Q: What does r²SCAN give for an O atom (bonded to 3 Ga; 3.03 Å from the defect) at an O vacancy holding two H (charge +2; as one H on metal and a hydroxyl; the missing O was bonded to 3 Ga; nearest metals Ga at 1.8 Å, Ga at 1.8 Å, Ga at 2.3 Å, Ga at 2.9 Å and Ga at 3.3 Å) in amorphous Ga₂O₃ (a-Ga₂O₃) (remark: such values missed their lab check; a learned potential made the glass)?
A: The ¹⁷O quadrupolar coupling constant C_Q is 5.51 MHz and the asymmetry parameter of the nuclear quadrupole interaction is 0.38.

Q: What does r²SCAN with semicore states give for an O atom (bonded to 2 Ga and 1 Zn at 1.80 to 1.99 Å) in amorphous gallium-zinc oxide (5:1 Ga:Zn) (quenched sample no. 3, free of defects) (remark: such values missed their lab check; a learned potential made the glass)?
A: The ¹⁷O quadrupolar coupling constant C_Q is 4.97 MHz.

Q: What does r²SCAN give for an O atom (bonded to 1 In and 3 Zn; 2.81 Å from the defect) at interstitial H (charge -1; as H on metal; nearest metals Zn at 1.7 Å, Zn at 1.7 Å, Zn at 1.7 Å, Zn at 3.3 Å and Zn at 3.4 Å) in amorphous indium-zinc oxide (1:5 In:Zn) (remark: such values missed their lab check; a learned potential made the glass; usually not the lowest form at this charge)?
A: The ¹⁷O quadrupolar coupling constant C_Q is 2.13 MHz and the asymmetry parameter of the nuclear quadrupole interaction is 0.71.

Q: What does LAK on r²SCAN geometries give for an O atom (bonded to 2 In and 1 Ga; 2.99 Å from the defect) at an O vacancy holding one H (charge +1; as H on metal; the missing O was bonded to 2 In and 1 Ga; nearest metals In at 1.9 Å, Ga at 2.0 Å, In at 2.5 Å, In at 3.4 Å and In at 3.4 Å) in amorphous indium-gallium oxide (2:1 In:Ga) (remark: such values missed their lab check; a learned potential made the glass)?
A: The ¹⁷O quadrupolar coupling constant C_Q is 3.88 MHz.